Compound; System; Functional; Remark; Initial-state O 1s binding-energy shift (relative to its element's mean in the defect-free film) [eV]; Initial-state O 1s binding-energy shift (relative to the same atom without the defect) [eV]
amorphous In-Ga-Zn oxide (In:Ga:Zn = 3:1:2); "O atom (bonded to 2 In, 1 Ga and 1 Zn; 3.53 Å from the defect) at an O vacancy holding one H (charge -1; as H on metal; the missing O was bonded to 3 In and 1 Ga; nearest metals In at 2.0 Å, Ga at 2.1 Å, In at 2.2 Å, In at 2.2 Å and Zn at 3.3 Å)"; DFT (r2SCAN); "not checked against measurements; a learned potential made the glass; it may ionize in a larger cell; metals trap two of the electrons, and in HSE06 such forms are almost never as stable as charge +1; without the cell's charged background, about 0.2 eV higher per unit of positive charge; with the core hole its sign may differ"; 0.01; 0.19
amorphous In-Ga oxide (In:Ga = 2:1); "O atom (bonded to 1 In and 2 Ga; 3.23 Å from the defect) at an O vacancy holding two H (charge +2; as one H on metal and a hydroxyl; the missing O was bonded to 2 In and 2 Ga; nearest metals Ga at 1.8 Å, Ga at 1.9 Å, In at 2.7 Å, In at 3.2 Å and Ga at 3.5 Å)"; DFT (r2SCAN); "not checked against measurements; a learned potential made the glass; includes a lasting rearrangement of the glass; without the cell's charged background, about 0.2 eV higher per unit of positive charge; with the core hole its sign may differ"; 0.31; 0.44
amorphous 2:1:3 indium-gallium-zinc oxide; "O atom (bonded to 1 In and 3 Zn; 3.17 Å from the defect) at an O vacancy holding one H (charge +1; as H on metal; the missing O was bonded to 3 In and 1 Zn; nearest metals In at 2.0 Å, In at 2.1 Å, Zn at 2.5 Å, In at 2.6 Å and Zn at 3.2 Å)"; DFT (r2SCAN); "not checked against measurements; a learned potential made the glass; without the cell's charged background, about 0.2 eV higher per unit of positive charge; with the core hole its sign may differ"; -0.01; 0.13
amorphous indium-gallium oxide (1:1 In:Ga); "O atom (bonded to 2 In and 1 Ga; 2.79 Å from the defect) at interstitial H (charge -1; as H on metal; nearest metals In at 1.7 Å, Ga at 2.7 Å, In at 2.8 Å, Ga at 2.8 Å and Ga at 3.4 Å)"; DFT (r2SCAN); "not checked against measurements; a learned potential made the glass; usually not the lowest form at this charge; without the cell's charged background, about 0.2 eV higher per unit of positive charge; with the core hole its sign may differ"; -0.25; -0.01
amorphous indium-zinc oxide (2:1 In:Zn); "O atom (bonded to 2 In and 2 Zn; 3.60 Å from the defect) at an O vacancy holding one H (charge +1; as H on metal; the missing O was bonded to 3 In and 1 Zn; nearest metals In at 2.3 Å, In at 2.4 Å, In at 2.4 Å, Zn at 2.7 Å and In at 2.9 Å)"; DFT (r2SCAN); "not checked against measurements; a learned potential made the glass; the structure isn't a minimum in HSE06; includes a lasting rearrangement of the glass; without the cell's charged background, about 0.2 eV higher per unit of positive charge; with the core hole its sign may differ"; 0.08; -0.43
amorphous indium-zinc oxide (1:2 In:Zn); "O atom (of a hydroxyl; neighbours Zn at 2.11 Å (which has 5 O), Zn at 2.13 Å (4 O), In at 2.32 Å (5 O); H at 0.989 Å; 0.99 Å from the defect) at interstitial H (charge +1; as a hydroxyl; nearest metals Zn at 2.4 Å, Zn at 2.5 Å, Zn at 2.6 Å, In at 2.7 Å and Zn at 3.0 Å)"; DFT (r2SCAN); "not checked against measurements; a learned potential made the glass; without the cell's charged background, about 0.2 eV higher per unit of positive charge; with the core hole its sign may differ"; 0.72; 0.85
amorphous 1:4:1 indium-gallium-zinc oxide; "O atom (bonded to 1 Ga and 2 Zn; 3.89 Å from the defect) at an O vacancy (charge 0; the missing O was bonded to 1 In, 1 Ga and 1 Zn; nearest metals In at 2.3 Å, Zn at 2.3 Å, Ga at 2.6 Å, Ga at 2.6 Å and Zn at 3.2 Å)"; DFT (r2SCAN); "not checked against measurements; a learned potential made the glass; it may ionize in a larger cell; includes a lasting rearrangement of the glass; with the core hole its sign may differ"; -0.26; 0.12
amorphous 2:3:1 indium-gallium-zinc oxide; "O atom (bonded to 2 In and 2 Ga; to 2 In and 1 Ga without the defect; 3.69 Å from the defect) at interstitial H (charge -1; as a hydroxyl; nearest metals Ga at 2.4 Å, Ga at 2.5 Å, In at 2.6 Å, Ga at 2.8 Å and In at 3.2 Å)"; DFT (r2SCAN); "not checked against measurements; a learned potential made the glass; the structure isn't a minimum in HSE06; metals trap two of the electrons, and in HSE06 such forms are almost never as stable as charge +1; without the cell's charged background, about 0.2 eV higher per unit of positive charge; with the core hole its sign may differ"; 0.42; 0.83